Calculated properties

At the r²SCAN level, Eu1 Ge7 Ir3 in R-3c, #167 shows a quadrupole coupling size (Ir) of 165 MHz and a highest NQR line (Ir) of 89.3 MHz.
According to G₀W₀@r²SCAN, β-AgI in P63mc (on the r2SCAN+rVV10 structure) has a calculated band gap of 3.14 eV. Experiment gives it a band gap of 2.8 eV (wurtzite, 300 K).
At the r²SCAN shifted to the HSE06 gap level, Cs1 O8 P2 Re1 in P-3, #147 shows a direct absorption at 589 nm of 3.7 per μm.
According to r²SCAN with spin–orbit coupling, Cr1 F4 Ra1 in I4/mcm, #140 has an orbital moments (spins along c, Cr) of -0.010 μB.
According to HSE06, n-type carriers in Bi7 O18 Ta3 in C2/m, #12 has a highest power factor over relaxation time (with a coefficient of at least 100 microvolt per K, 300 K) of 5.1 ×10¹⁰ W/(m K² s).
According to r²SCAN with spin–orbit coupling, HfMnPt6 in P4/mmm has an orbital moments (spins along c, Mn) of 0.029 μB and an orbital moments (spins along a, Mn) of 0.027 μB.
According to optB86b-vdW, F4 Li1 Y1 in I4$_1$/a, #88 has an isotropic shear modulus of 32.4 GPa, an isotropic Young's modulus of 86.2 GPa, an isotropic Poisson's ratio of 0.328, an elastic constant C11 of 122 GPa, an elastic constant C12 of 54.8 GPa and an elastic constant C13 of 61.5 GPa. Experiment gives it a shear modulus of 32 GPa, a Young's modulus of 76 GPa (laser rod material), a Poisson's ratio of 0.33 (tetragonal), a C11 of 121 GPa (tetragonal, single crystal, 298 K), a C12 of 60.9 GPa (single crystal) and a C13 of 52.6 GPa (tetragonal, single crystal, 298 K).
At the r²SCAN level, Nb1 Ni1 Rh1 Ru1 in Pmmm, #47 shows a shear modulus of 130 GPa, a Young's modulus of 335 GPa, a Poisson ratio of 0.29, a density of 10.8 g/cm³, a hydrostatic bulk modulus of 260 GPa and a universal anisotropy index of 0.63.
According to r²SCAN with spin–orbit coupling, Co1 Ni4 Zn3 in P4/mmm, #123 has a magnetic anisotropy constant of -0.039 MJ/m³ and a magnetic anisotropy energy of -0.0073 meV per magnetic atom.
At the r²SCAN with HSE06 band edges level, interstitial O in Ba2GeO4 in P21/c (in the growth that favours it most) shows a formation energy with Fermi level at valence band top (charge +2) of 0.42 eV.
At the r²SCAN level, Ir1 Pd1 Zn1 Zr1 in I-4m2, #119 shows a field gradient Vzz (Ir) of 2.89 ×10²¹ V/m² and a field gradient's asymmetry (Ir) of 0.00.
According to r²SCAN+rVV10 with dielectric-dependent hybrid r²SCAN band edges, MgGeP$_2$(001) on top of AlInAs$_2$(001) [zincblende (100)] (remark: not checked against measurements) has a conduction offset (film less substrate) of 0.14 eV.